An In atom (bonded to 5 O; to 4 O without the defect; 2.80 Å from the defect) at interstitial H (charge -1; as a hydroxyl; nearest metals Ga at 2.3 Å, In at 2.8 Å, In at 2.8 Å, In at 2.9 Å and Ga at 2.9 Å) in amorphous phase of In-Ga-Zn-O with 2:3:1 cation stoichiometry was studied in HSE06 on r2SCAN geometries (remark: such values missed their lab check, which had only other elements; a learned potential made the glass; metals trap two of the electrons, and in HSE06 such forms are almost never as stable as charge +1; includes a lasting rearrangement of the glass), where its nuclear quadrupole interaction constant C_Q(¹¹⁵In) equals -320 MHz.
Vacancy-mediated migration of Ag in NbC (niobium carbide) [Fm-3m] (on C's site, paired with a vacancy of C) was studied in optB86b-vdW on r2SCAN geometries (remark: the same calculation in r2SCAN missed its lab check), where its Q at fixed vacancy concentration equals 3.09 eV.
Within DD-PBE0, interstitial hydrogen in amorphous indium gallium tin oxide (In:Ga:Sn = 1:1:1) (remark: a learned potential made the glass; not checked against measurements; some of its traps are shallow in r2SCAN, and may ionise in a larger cell) is found to have a site-to-site spread (1σ) in the energy of an OH group next to two trapped electrons, referenced to the hydride, for charge state -1 of 0.23 eV.
The reaction O-Al(iBu)2* + H → O-Al(iBu)* + isobutane (ligand's removal by a hydrogen atom; following O-H* + Al(iBu)3 → O-Al(iBu)2* + isobutane; the grafted Al is bonded to one O and one OH of the surface) on α-cristobalite SiO2(101) with a single-silanol density of 4.9 nm⁻² (1.63 nm² cell) was studied in r2SCAN+rVV10, where its saddle-point distance R(H···C) of the bond formed in the reaction equals 1.44 angstrom, its saddle-point distance R(Al···C) of the bond broken in the reaction equals 2.20 angstrom and its lower bound on the magnitude of the unstable-mode frequency at the transition state equals 796 1/cm.
Within r2SCAN+rVV10, a single W adatom on Mo(110) with Pt in a quarter of its top layer (remark: the added element's arrangement is assumed) is found to have a minimum adatom–Mo distance in the ground-state adsorption geometry of 2.42 angstrom, a vertical adatom height in the most favourable adsorption site, referenced to the clean surface's outermost atom of 1.61 angstrom, a q_Bader at the most stable adsorption site of 0.08 e and an abs(μ_spin) on the adatom (Hirshfeld, lowest site) of 0.00 Bohr magnetons.
An ordered alloy with Al on 1 of 8 Ga sites in GaN (gallium nitride) [P63mc] (wurtzite structure, neutral Ga7AlN8 cell of symmetry P3m1, in tension along [0001], other stresses relaxed) was studied in r2SCAN (remark: on a k-mesh that may miss the band edges), where its computed bandgap between the highest occupied and lowest unoccupied states when strained 12.5% in tension (zero if the guest species contributes free carriers) equals 1.23 eV, its computed bandgap between the highest occupied and lowest unoccupied states when strained 13.4% in tension (zero if the guest species contributes free carriers) equals 1.17 eV, its computed bandgap between the highest occupied and lowest unoccupied states when strained 15% in tension (zero if the guest species contributes free carriers) equals 1.12 eV and its computed bandgap between the highest occupied and lowest unoccupied states when strained 17.5% in tension (zero if the guest species contributes free carriers) equals 1.48 eV.
Cleavage through a sheet of Co on Ru sites in the (0001) plane of Ru [P63/mmc] (3.95 Co per nm² or 1 per 4 primitive cells of the plane, neutral cell, cut between atomic planes 2.13 Å apart) was studied in r2SCAN+rVV10 on r2SCAN geometries (remark: not checked against measurements), where its W_sep(with Co) − W_sep(pure) per Co atom for rigid cleavage equals -0.57 eV, its rigid-block cohesive strength estimated at the separation of maximum traction in r2SCAN equals 39.8 GPa and its estimated change in peak cohesive stress (σ_max − σ_max,pure)/σ_max,pure at the r2SCAN peak-traction opening equals -5.2 %.
Within r2SCAN on HSE06 geometries, the Ge-Ge pair (Ge_Al–Ge_Al) in α-alumina [R-3c] (charge +1, spin 1/2, about C3 symmetry, nucleus: O with 2 Al at 1.85 to 1.88 Å and 1 Ge at 1.93 Å, 2.25 Å from the atom with the most spin, mean of 3 alike) (remark: this charge is never the stable one; in a test radical the isotropic part was over 25% off the all-electron value) is found to have a ¹⁷O A_iso of -61.4 MHz and an anisotropic ¹⁷O hyperfine coupling constant b (A∥ = a + 2b) of -11.3 MHz.
Nb-doped Cu Σ5 (210)[001] symmetric tilt grain boundary (fcc) (one solute atom per 0.86 nm²) was studied in PBEsol (remark: the same calculation in r2SCAN missed its lab check), where its segregation energy at the most stable site, relative to a substitutional site in bulk Cu (negative = favorable segregation) equals -0.65 eV.
Si on C's site near the interface of nitrided SiO2 on the polar faces of 4H-SiC (5.8 Å into the 4H-SiC from interface 2, the C face, (000-1), of 4H-SiC against nitrided SiO2, at a site bonded to 4 Si) was studied in HISS (remark: one site in one model; one charge is only metastable; the same calculation in HSE06 missed its lab check), where its +2/+1 trap level above the valence band edge of 4H-SiC equals -0.22 eV.
Within PBEsol ΔSCF on r2SCAN+rVV10 geometries, a C atom (bonded to 3 H and N; one of 8 alike) of intact adsorbed Hf(NMe2)4 on bare Pt(111) slab (coverage 0.94 per nm²) (remark: not checked against measurements) is found to have a core-level C 1s binding-energy shift (relative to C bonded to 3 H and N in gaseous Hf(NMe2)4, a mean over 8 such atoms, after adding the adsorbate-free surface's work function) of -0.50 eV.
Within r2SCAN, an In atom (bonded to 6 O; 3.90 Å from the defect) at interstitial H (charge -1; as H on metal; nearest metals Ga at 1.7 Å, In at 1.9 Å, Ga at 3.0 Å, In at 3.2 Å and In at 3.4 Å) in a-InGaO (In:Ga = 2:1) (remark: such values missed their lab check, which had only other elements; a learned potential made the glass; the structure isn't a minimum in HSE06; usually not the lowest form at this charge; the sign means little, as η is near 1) is found to have a nuclear quadrupole interaction constant C_Q(¹¹⁵In) of 90 MHz and an EFG asymmetry parameter η of 0.93.
Within rev-vdW-DF2, the atomic-Cl-covered Al/Cu-terminated η2-CuAl(001) surface (axes b < c < a) (1.23 nm² cell) (remark: not checked against measurements; the surface itself rearranges; may be far too high, as forms that rebuild the surface were set aside) is found to have a mean reaction energy per adsorbate for forming the adlayer from Cl2(g), at 10.6 nm⁻² of -2.06 eV.
Within r2SCAN + one-dimensional multiphonon theory with HSE06 coupling, the C-Cr pair (C_Si–Cr_i) in diamond cubic silicon [Fd-3m] (net spin 5 μB at charge +1 and 4 μB at charge 0, in a metastable form at charge +1) (remark: the pair isn't bound at some charges; the carrier changes its orbital on the way; from an extrapolated curve; near or past the s-wave limit, so it only shows fast capture; such values missed their lab check badly, and real capture can be far faster) is found to have an electron-capture cross section of the +1 charge state at room temperature, direct multiphonon process of 1.4e-13 cm².
Within optB86b-vdW, PtSSe/PtS2 heterobilayer (top/bottom) in AbC/AcB stacking, upper layer S-Pt-Se bottom to top (sites lettered from the bottom, anions in capitals, strained to a common lattice) (remark: not checked against measurements) is found to have a valence band maximum with respect to the top-surface vacuum level of -5.139 eV and a CBM energy referenced to the top-surface vacuum level of -4.307 eV.
Sn solute at the Σ9(114)[1-10] STGB in fcc Rh (one solute atom per 1.23 nm²) was studied in r2SCAN (remark: only its sign was checked against measurements; the host has moments that may be an artifact; the fracture surfaces are metastable), where its change in Griffith work of interfacial separation per solute atom (Rice-Wang, negative if embrittling), solute at the energetically preferred site on either fracture surface equals -1.19 eV and its change in ideal work of separation per area, solute in its most stable free-surface site on either side equals -0.16 J m⁻².
Within PBEsol on HSE06 geometries, La on Hf's site next to Ti on Hf's site in HfSiO4 [I41/amd] (charge +1, spin 1, about C1 symmetry, nucleus: Hf with 8 O at 2.04 to 2.29 Å, 8.56 Å from the atom with the most spin) is found to have a spin density integrated over the atom's Voronoi cell of -0.008 electrons.
Within LDA, a bilayer of WSiGeN4 (N-Si-N-W-N-Ge-N from the bottom) in AbBcBbA AbBcBbA stacking (sites lettered from the bottom, anions in capitals) (remark: not checked against measurements) is found to have a total energy relative to AbBcBbA BcCaCcB stacking of 44.30 meV per unit cell, an interlayer distance between facing atomic planes of 3.608 angstrom and a ΔV (top vacuum − bottom vacuum) of -971.5 mV.
A Zn atom (neighbours O at 1.86, 1.96 and 2.04 Å; nearest metal Ga at 2.76 Å; 2.26 Å from the defect) at an O vacancy with one H 2.6 Å away (charge 0; as H on metal; the missing O was bonded to 1 Ga and 3 Zn; the metals nearest to the vacant site are Ga at 2.0 Å, Zn at 2.3 Å, Zn at 2.6 Å, Zn at 2.8 Å and Zn at 3.3 Å) in InGaZnO4 in a low-density amorphous state at 5.53 g/cm³ was studied in HSE06 on r2SCAN geometries (remark: a learned potential made the glass; the structure isn't a minimum in HSE06; it may ionize in a larger cell; this form is never the stable one in HSE06), where its spin-up minus spin-down s-electron count in the atomic PAW sphere equals 0.033 electrons, its p-orbital spin population in the atom's PAW sphere equals 0.026 electrons and its atomic d spin population ρ_d within the PAW radius equals 0.007 electrons.
Within RPBE//rev-vdW-DF2, the reaction Al(iPr-amd)I* → AlI* + iPr-amd* on Al/Cu-terminated θ-CuAl2(101) (iPr-amd: N,N'-diisopropylacetamidinate) (remark: this method puts whole depositions too far uphill) is found to have a ΔE_rxn (species adsorbed separately) of 0.25 eV.
Within rev-vdW-DF2, an ordered monolayer of the thiol C6H5F9S (R-SH → RS* + H*, R = 1H,1H,2H,2H-perfluorohexyl, H* on a surface anion) on adsorbate-free monoclinic ZrO2(-111) surface (3.38 molecules per nm², 3 per cell) (remark: protons moved, so the layer isn't quite the equation's product) is found to have a number of tail bonds in the gauche conformation of 0 per cell, a mean number of adsorbate–substrate bonds of 1.67 per molecule and a mean molecule–substrate sulfur–zirconium bond distance of 2.82 angstrom.
an unsupported 6-cation-layer Hf0.5Zr0.5O2 (001) slab cleaved from the antipolar Pbca phase (indexed on a 10.0 × 5.2 × 5.1 Å cell, Hf and Zr in alternate planes, with 2 × (O replaced by 2 F) on each face per 53 Å² cell) was studied in r2SCAN+rVV10 (remark: not checked against measurements), where its average cation Bader charge in cation layer 1 from the surface (averaged over both surfaces) equals 2.68 e, its average cation Bader charge in cation layer 2 from the surface (averaged over both surfaces) equals 2.67 e and its average cation Bader charge in cation layer 3 from the surface (averaged over both surfaces) equals 2.67 e.
Within G0W0@ωB97X-D3(BJ)//ωB97X-D3(BJ), gaseous GeH2MeCl (name: chloro(methyl)germane) is found to have an E_B of occupied level 7 (numbered from the HOMO, degenerate levels grouped) of 18.2 eV.
The recoil ejection of NH3 from the surface of NH2- and NH-bearing amorphous Si3N4 in reconstructed form, with HF added at 5.2 per nm² (kick along the outward normal to the group NH3 as a whole, which has no covalent bonds to the surface and whose N lies 2.21 Å below the highest atom, 1.16 nm² cell at 0 K) was studied in r2SCAN molecular dynamics (remark: not checked against measurements; may be off, as the trajectory didn't conserve energy well; a learned potential made the glass; the threshold for a recoil of one of its atoms alone could be quite different), where its minimum recoil kinetic energy needed to escape the surface equals 0.560 eV and its E_th(recoil)/E_removal(frozen atoms) equals 1.15.